First-principles data

| formula | functional | remark | terrace hopping rate per path at 25 °C [s⁻¹] | terrace hopping rate per path at 100 °C [s⁻¹] | terrace hopping rate per path at 250 °C [s⁻¹] | terrace hopping rate per path at 400 °C [s⁻¹] |
|---|---|---|---|---|---|---|
| single zinc adatom at a close-packed step of Ir(100) | transition-state theory on PBEsol with r²SCAN+rVV10's prefactor | the same calculation in r2SCAN+rVV10 missed its lab check on barriers | 1.5 | 480 | 340000 | 1.3e+07 |